Computed values

substitutional Si replacing a single Ti atom 0.4 Å below the TiSi(210) surface with mixed Si/Ti termination, axis convention b < c < a; rev-vdW-DF2 (remark: this method missed its lab check on pure metals); Si_Ti defect formation energy with chemical potentials from solid Si and solid Ti: 2.02 eV; E_seg (vs. equivalent site 5.1 Å deep, negative when this site is preferred): -1.86 eV
Ta in place of one Si atom 4.6 Å below the Si/Ti-terminated C54-TiSi2(131) surface, axes a < b < c; RPBE on rescaled rev-vdW-DF2 geometries (remark: the same calculation in rev-vdW-DF2 missed its lab check on pure metals); Ta_Si defect formation energy with chemical potentials from solid Ta and solid Si: 1.52 eV
Cu_Ru in the outermost atomic layer of Ru(10-11); rev-vdW-DF2 (remark: this method missed its lab check on pure metals); Cu_Ru defect formation energy with chemical potentials from solid Cu and solid Ru: -0.17 eV; E_seg (vs. equivalent site 4.4 Å deep, negative when this site is preferred): -1.06 eV
substitutional Zr at a site 0.7 Å below the Mo(111) surface; RPBE on rescaled rev-vdW-DF2 geometries (remark: the same calculation in rev-vdW-DF2 missed its lab check on pure metals); Zr_Mo defect formation energy with chemical potentials from solid Zr and solid Mo: -0.19 eV; E_seg (vs. equivalent site 5.2 Å deep, negative when this site is preferred): -0.32 eV
Rh substituting for one Ru atom in the top layer of the Al/Ru-terminated RuAl(110) surface; rev-vdW-DF2 (remark: this method missed its lab check on pure metals); Rh_Ru defect formation energy with chemical potentials from solid Rh and solid Ru: -1.13 eV; E_seg (vs. equivalent site 4.2 Å deep, negative when this site is preferred): -0.13 eV
Sc-terminated ScSi(010) slab with Ga substituted at one Sc site 4.8 Å below the surface, cell axes ordered c < a < b; rev-vdW-DF2 (remark: this method missed its lab check on pure metals; run without spin, though it may be magnetic); E_subst for Ga replacing Sc, with μ(Ga) = E(GaH3, gas) − (3/2)E(H2, gas) and μ(Sc) = E(solid Sc) per atom: 1.36 eV
Ge on W's site in amorphous W36Si14N50, mean over sites; DFT-r2SCAN (remark: not checked against measurements; a learned potential made the glass; the glass settled further at some sites); substitutional formation energy referenced to bulk Ge and bulk W: 1.05 eV
Ti on Ni's site in amorphous Ni60Nb40, mean over sites; DFT-r2SCAN (remark: not checked against measurements; a learned potential made the glass; only 2 sites gave a value); substitutional formation energy referenced to bulk Ti and bulk Ni: 0.49 eV